Calculated properties

cubic Y2O3 [Ia-3], Al on Y's site next to Hf on Y's site, in its lowest form at each charge by DD-r²SCAN (remark: not checked against measurements) → lowest principal value of the elastic dipole (positive if it expands the crystal) (charge -1, Fermi level at the valence band top) -9.1 eV, middle principal value of the elastic dipole (positive if it expands the crystal) (charge -1, Fermi level at the valence band top) 2.1 eV, highest principal value of the elastic dipole (positive if it expands the crystal) (charge -1, Fermi level at the valence band top) 3.6 eV
wurtzite AlN, complex formed by S at the N position and S at the N position, in its lowest form at each charge by r2SCAN meta-GGA (remark: the pair may not be bound; not checked against measurements) → lowest principal value of the elastic dipole (positive if it expands the crystal) (charge +1, Fermi level at the valence band top) 31.1 eV, middle principal value of the elastic dipole (positive if it expands the crystal) (charge +1, Fermi level at the valence band top) 31.1 eV, highest principal value of the elastic dipole (positive if it expands the crystal) (charge +1, Fermi level at the valence band top) 42.6 eV
4H-SiC [P63mc], Al on Si's site next to N on C's site, in its lowest form at each charge by HSE06 hybrid DFT (remark: not checked against measurements) → lowest principal value of the elastic dipole (positive if it expands the crystal) (charge 0) -0.3 eV, middle principal value of the elastic dipole (positive if it expands the crystal) (charge 0) 0.8 eV, highest principal value of the elastic dipole (positive if it expands the crystal) (charge 0) 1.6 eV
zinc-blende GaAs, complex formed by Si at the As position and Cu at the Ga position, in its lowest form at each charge by DD-r²SCAN (remark: the pair may not be bound) → lowest principal value of the elastic dipole (positive if it expands the crystal) (charge -2, Fermi level at the valence band top) -6.9 eV, middle principal value of the elastic dipole (positive if it expands the crystal) (charge -2, Fermi level at the valence band top) 0.0 eV, highest principal value of the elastic dipole (positive if it expands the crystal) (charge -2, Fermi level at the valence band top) 0.0 eV
HfSiO<sub>4</sub> [No. 141], complex formed by an O-site vacancy and Si on the Hf site, in its lowest form at each charge by HSE06 hybrid DFT (remark: the supercell may bias an open shell's anisotropy; not checked against measurements) → lowest principal value of the elastic dipole (positive if it expands the crystal) (charge -1, Fermi level at the valence band top) -4.2 eV, middle principal value of the elastic dipole (positive if it expands the crystal) (charge -1, Fermi level at the valence band top) 1.0 eV, highest principal value of the elastic dipole (positive if it expands the crystal) (charge -1, Fermi level at the valence band top) 2.1 eV
HfZrO4 [Pc], F on O's site next to Ti on Hf's site, an ordered alloy, in its lowest form at each charge by DD-r²SCAN (remark: the supercell may bias an open shell's anisotropy; not checked against measurements) → lowest principal value of the elastic dipole (positive if it expands the crystal) (charge -1, Fermi level at the valence band top) 0.4 eV, middle principal value of the elastic dipole (positive if it expands the crystal) (charge -1, Fermi level at the valence band top) 3.8 eV, highest principal value of the elastic dipole (positive if it expands the crystal) (charge -1, Fermi level at the valence band top) 7.8 eV
Si2N2O [Cmc21], Al on Si's site next to O on N's site, in its lowest form at each charge by HSEsol (remark: the supercell may bias an open shell's anisotropy; not checked against measurements) → lowest principal value of the elastic dipole (positive if it expands the crystal) (charge +1, Fermi level at the valence band top) -1.5 eV, middle principal value of the elastic dipole (positive if it expands the crystal) (charge +1, Fermi level at the valence band top) 0.9 eV, highest principal value of the elastic dipole (positive if it expands the crystal) (charge +1, Fermi level at the valence band top) 3.7 eV
ZrSiO4 [I41/amd], interstitial F, in the lowest form on its migration path by DFT (PBEsol) (remark: a rival form or path lies close; not checked against measurements) → lowest principal value of the elastic dipole (positive if it expands the crystal) (charge +1, Fermi level at the valence band top) 3.4 eV, middle principal value of the elastic dipole (positive if it expands the crystal) (charge +1, Fermi level at the valence band top) 12.9 eV, highest principal value of the elastic dipole (positive if it expands the crystal) (charge +1, Fermi level at the valence band top) 17.7 eV